Simulation summary

PET-MAD-S 1.6 (machine-learned potential) predicts that InGaPSb in No. 156 has a mean atomic volume of 27 Å³ per atom.
GW (G0W0@PBE) predicts that Sb2SSeTe in No. 160 (+1.5% biaxial strain in the (0001) plane) has a calculated minimum direct band gap of 0.549 eV.
PET-OMat-S (machine-learned potential) predicts that Al8NAs4Sb3 in P3m1 has a mean atomic volume of 24 Å³ per atom.
DFT-PBE gives rutile GeO2 (+1.5% biaxial strain in the (001) plane) an energy relative to the unstrained structure of 3.563 meV/atom and a half-trace of the in-plane stress tensor (compression negative) of 4.183 GPa.